Simulation summary

1. Zr2PCl2 [P-3m1]: r²SCAN+D4 elongation of the equilibrium crystal shape 1, Wulff shape flatness 8.22, dominant facet family's share of the equilibrium crystal shape (ECS) area 80 %, mean specific surface energy of the Wulff polyhedron 0.21 J/m^2, equilibrium crystal shape (ECS) sphericity Ψ 0.48
2. monoclinic lithium magnesium germanate (Li<sub>2</sub>MgGeO<sub>4</sub>) [Pc], (010) facet: DFT (r2SCAN) γ<sub>surf</sub> 1.05 J/m^2
3. monoclinic Mg<sub>2</sub>CdSe<sub>3</sub> [C2/c]: r²SCAN+rVV10 mean atomic volume 21.2 Å^3/atom
4. monoclinic lithium nickel borate (LiNiBO<sub>3</sub>) [C2/c]: r²SCAN+U bulk modulus K 113 GPa
5. AgPd2PtS4 [P42/m], (110) surface: DFT (r2SCAN) γ<sub>surf</sub> 0.77 J/m^2
6. hexagonal NbAlB<sub>4</sub> [P6/mmm]: r²SCAN+rVV10 mass density 5.11 g/cc, E<sub>compound</sub> − E<sub>competing</sub> phases 18 meV atom⁻¹, cohesive energy per atom 6.38 eV/atom, DOS at the Fermi level 0.12 per eV per atom
7. rhombohedral Tl<sub>4</sub>SrCl<sub>6</sub> [R-3c]: r²SCAN+rVV10 net spin moment 0.00 Bohr magnetons per atom
8. orthorhombic CaMgTi<sub>2</sub>O<sub>6</sub> [Pmc2<sub>1</sub>]: DFT (r2SCAN) net spin moment 0.00 Bohr magnetons per atom
9. rhombohedral Sn<sub>4</sub>GeTe<sub>4</sub>Se [R3m]: HSE06+D3 heat of formation -0.28 eV/atom
10. orthorhombic Pr<sub>2</sub>GeAs [Cmcm], (101) facet: DFT (r2SCAN) E<sub>vac</sub> − E<sub>F</sub> 3.34 eV
11. triclinic K<sub>2</sub>Nb<sub>3</sub>F<sub>9</sub> [P-1], (001) facet: DFT (r2SCAN) γ<sub>surf</sub> 0.12 J/m^2
12. Ba2Pt2In [C2/c]: DFT (r2SCAN) bulk modulus K 58 GPa